Simulation summary

2.5% compressively strained H/Ge2/methyl film with a sheet electron concentration of 12×10¹² cm⁻² by Quantum ESPRESSO (PBE, charged gate) → Stark shift of the gap -24 meV, gate voltage 2.53 V, capacitance-equivalent thickness 1.84 nm
CN|Ge1Si1Ge1|NC at −3% strain with 8.3×10¹² electrons per cm² by DFT (r2SCAN) → Stark shift of the gap -35 meV, capacitance-equivalent thickness 1.82 nm
H–Si4Ge2–H slab (ε = +0.5%, n_e = 4×10¹² cm⁻²) by DFT (r2SCAN) → Stark shift of the gap -227 meV
H–Si2–H stretched by 0.5% with 17×10¹² electrons added per cm² by our DFT code (LDA, charged gate) → Stark shift of the gap -5 meV, gate voltage 2.04 V, capacitance-equivalent thickness 1.64 nm
H|Si1Ge2Si1|NC at −2% strain with 10.5×10¹² electrons per cm² by our DFT code (LDA, charged gate) → Stark shift of the gap -49 meV, gate voltage 1.72 V, capacitance-equivalent thickness 1.67 nm
CN/Ge2/H slab with a sheet electron concentration of 1.5 × 10^13 cm^-2 by our DFT code (LDA, rigid bands) → Stark shift of the gap 12 meV
Cl|Si1Ge2Si1|Br at +2% strain with 25×10¹² electrons per cm² by Quantum ESPRESSO (PBE, charged gate) → Stark shift of the gap -45 meV, gate voltage 1.59 V, capacitance-equivalent thickness 1.59 nm
H|Ge1Si1|NC at −1.5% strain with 6×10¹² holes per cm² by VASP (PBE, rigid bands) → Stark shift of the gap 53 meV
H|Ge4|H at +0.8% strain with 18×10¹² holes per cm² by Quantum ESPRESSO (PBE, charged gate) → Stark shift of the gap -34 meV, gate voltage -1.25 V
H|Si1Ge1|CH3 at −3% strain with 5×10¹² holes per cm² by VASP (PBE, rigid bands) → Stark shift of the gap -70 meV, capacitance-equivalent thickness 1.81 nm
CN|Ge2Si3|CH3 with 12×10¹² electrons per cm² by our DFT code (LDA, rigid bands) → Stark shift of the gap 147 meV, gate voltage -3.15 V, capacitance-equivalent thickness 1.88 nm
F/Si3Ge2/H stack with a 2D electron concentration of 6e12 cm⁻² by our DFT code (LDA, rigid bands) → Stark shift of the gap -149 meV
Cl|Si1Ge3Si1|NC at +1% strain with 24.5×10¹² holes per cm² by our DFT code (LDA, charged gate) → Stark shift of the gap -26 meV, gate voltage -2.79 V, capacitance-equivalent thickness 1.60 nm
H|Si1Ge2Si1|CH3 at +1.9% strain with 19×10¹² electrons per cm² by Quantum ESPRESSO (PBE, charged gate) → Stark shift of the gap -27 meV, gate voltage 2.41 V, capacitance-equivalent thickness 1.76 nm
H|Si5|F at +1.5% strain with 16×10¹² electrons per cm² by Quantum ESPRESSO (PBE, charged gate) → Stark shift of the gap -121 meV
Br|Si1Ge3Si1|Cl at +2% strain with 15×10¹² electrons per cm² by VASP (PBE, rigid bands) → Stark shift of the gap -25 meV, gate voltage 1.13 V, capacitance-equivalent thickness 1.68 nm
Br|Ge2|H at −0.45% strain with 19.35×10¹² holes per cm² by our DFT code (LDA, charged gate) → Stark shift of the gap 28 meV, capacitance-equivalent thickness 1.38 nm
H–Si1Ge1Si2–CH₃ slab at +1% strain with electron doping of 1.9×10¹³ cm⁻² by VASP (PBE, rigid bands) → Stark shift of the gap 82 meV, gate voltage 2.40 V, capacitance-equivalent thickness 1.75 nm
H–Si5–H stretched by 0.5% with 17×10¹² electrons added per cm² by DFT (r2SCAN) → Stark shift of the gap -58 meV
CN|Si1Ge1Si1|F with 20×10¹² holes per cm² by DFT (r2SCAN) → Stark shift of the gap 5 meV, gate voltage -5.89 V, capacitance-equivalent thickness 1.80 nm